Computed values

According to vdW-DF2, Mg3La3Pt2Ni (P-62m) has a calculated band gap of 0.00 eV. At the TASK level, MnFe3Pd (I4mm) shows a calculated band gap of 0.00 eV. According to r2SCAN+rVV10, CaO6Cl2 (C2/c) (using the CaO6Br2 cell parameters) has a calculated band gap of 5.38 eV. At the HSE06 level, SnSTe (I212121) shows a calculated band gap of 1.79 eV. At the HSE06 level, TiTa5Al2 (P-4m2) shows a calculated band gap of 0.00 eV. At the HSE06+D3(BJ) level, TeO2H2 (P4/mmm) (using the TeO2F2 cell parameters) shows a calculated band gap of 2.80 eV. According to HSE06, Ba2CuSi2O7 (P-42_1m) (at 2 GPa) has a calculated band gap of 3.59 eV. At the HSE06+D3 level, C7H3ClN2O2 (P-1) (uniaxially strained by +1.6% along [010], zero transverse strain) shows a calculated band gap of 3.90 eV. According to HSE06, C4H12F4O2S2Pb2 (P-1) (at 4.5 GPa) has a calculated band gap of 5.10 eV. According to HSE06, AgMnTe2 (R3m) (remark: not the ground state) has a calculated band gap of 0.00 eV. According to TASK, Pb2HgSSe2 (Cmc2_1) has a calculated band gap of 1.50 eV. At the PBEsol level, HfZr4N5 (I4/mmm) (-2.4% biaxial strain in the (001) plane) shows a calculated band gap of 0.00 eV. At the HSE06 level, MgNa2SiSe4 (I-42m) (on the lattice of MgAg2SiSe4) shows a calculated band gap of 2.89 eV. At the HSE06 level, Rb2CdGe (Cmcm) (using the Rb2CdPb cell parameters) (remark: doubtful: the gap is so narrow that the bands may be crossed or inverted) shows a calculated band gap of 0.09 eV. At the PBEsol level, Ta4RuCo7 (P2/m) (+2.4% biaxial strain in the (001) plane, other dimensions held) shows a calculated band gap of 0.00 eV. According to r2SCAN, Zn5S3Se2 (R3m) (-2.25% strain applied along the [0001] axis) has a calculated band gap of 2.15 eV.